Simulation summary

r²SCAN predicts that AgBiCdSe3 in P3m1 has an electronic permittivity by r2SCAN of 16.01.